PW6B95-D3(BJ)//ωB97X-D3(BJ) predicts that the oxidative addition IrCl(CO)$_2$(g) + CH$_4$(g) → IrH(CH$_3$)Cl(CO)$_2$(g) (remark: the same calculation in ωB97M-V missed its lab check on activation energies) has an activation enthalpy at 298 K (from separated reactants, singlet path) of 43.6 kJ/mol. CCSD(T)//ωB97X-D3(BJ) gives the protolysis reaction Ga(CH$_3$)$_3$(g) + HN(CH$_3$)$_2$(g) → Ga(N(CH$_3$)$_2$)(CH$_3$)$_2$(g) + CH$_4$(g) (remark: the same calculation in ωB97M-V missed its lab check on activation energies; its basis overbinds saddles with such heavy atoms, so the barrier is probably too low) an activation enthalpy at 298 K (from separated reactants, singlet path) of 49.2 kJ/mol. r²SCAN-D4//ωB97X-D3(BJ) predicts that the reaction WOF4 + (CH3)2NNH2 → WO(CH3N(CH3)NH)F3 + HF in the gas phase (remark: the same calculation in ωB97M-V missed its lab check on activation energies; the saddle lies below the separated products) has an activation enthalpy at 298 K (from separated reactants, singlet path) of -25.1 kJ/mol. ωB97M-V//ωB97X-D3(BJ) predicts that the gas-phase ligand exchange Al(N(CH$_3$)$_2$)3 + Si$_2$H$_6$ → AlH(N(CH$_3$)$_2$)2 + CH$_3$N(CH$_3$)SiH$_2$SiH$_3$ (remark: not checked against measurements; the saddle lies below the separated products) has an activation enthalpy at 298 K (from separated reactants, singlet path) of 13.3 kJ/mol. r²SCAN-D4//ωB97X-D3(BJ) gives the protonolysis reaction Zr(OH)$_2$Cl$_2$(g) + H$_2$O(g) → Zr(OH)$_3$Cl(g) + HCl(g) (remark: the same calculation in ωB97M-V missed its lab check on activation energies; the saddle lies below the separated products) an activation enthalpy at 298 K (from separated reactants, singlet path) of 10.2 kJ/mol. PBE0-D3(BJ)//ωB97X-D3(BJ) gives the gas-phase ligand exchange GeH4 + Al(N(CH3)2)3 → GeH3N(CH3)2 + AlH(N(CH3)2)2 (remark: not checked against measurements; the saddle lies below the separated products) an activation enthalpy at 298 K (from separated reactants, singlet path) of 40.5 kJ/mol. r²SCAN-D4//ωB97X-D3(BJ) gives the oxidative addition Pt(CH$_3$)$_2$(CO)$_2$(g) + GeH$_4$(g) → PtH(GeH$_3$)(CH$_3$)$_2$(CO)$_2$(g) (remark: the same calculation in ωB97M-V missed its lab check on activation energies) an activation enthalpy at 298 K (from separated reactants, singlet path) of 77.9 kJ/mol. PBE0-D3(BJ)//ωB97X-D3(BJ) predicts that the protonolysis reaction SiCl$_4$(g) + CH$_3$SH(g) → SiCl$_3$SCH$_3$(g) + HCl(g) (remark: the same calculation in ωB97M-V missed its lab check on activation energies) has an activation enthalpy at 298 K (from separated reactants, singlet path) of 107.2 kJ/mol. ωB97M-V//ωB97X-D3(BJ) gives the oxidative addition Ru(CH$_2$CHCHCH$_2$)(CO)$_2$(g) + CH$_3$OH(g) → RuH(CH$_2$CHCHCH$_2$)(CH$_3$O)(CO)$_2$(g) (remark: this method missed its lab check on activation energies; part of the path wasn't followed, so the barrier may be higher) an activation enthalpy at 298 K (from separated reactants, singlet path) of 82.5 kJ/mol. PBE0-D3(BJ)//ωB97X-D3(BJ) (ωB97X-V for some structures) gives the oxidative addition Ru(C$_6$H$_6$)(g) + HF(g) → RuH(C$_6$H$_6$)F(g) (remark: the same calculation in ωB97M-V missed its lab check on activation energies) an activation enthalpy at 298 K (from separated reactants, triplet path) of 28.7 kJ/mol. PBE0-D3(BJ)//ωB97X-D3(BJ) gives the protonolysis reaction SiH$_2$ClOCH$_3$(g) + CH$_3$OH(g) → SiH$_2$(OCH$_3$)$_2$(g) + HCl(g) (remark: the same calculation in ωB97M-V missed its lab check on activation energies; part of the path wasn't followed, so the barrier may be higher) an activation enthalpy at 298 K (from separated reactants, singlet path) of 40.5 kJ/mol. ωB97M-V//ωB97X-D3(BJ) gives the gas-phase ligand-exchange reaction NbF$_5$ + BBr$_3$ → NbBrF$_4$ + BBr$_2$F (remark: not checked against measurements) an activation enthalpy at 298 K (from separated reactants, singlet path) of -6.0 kJ/mol.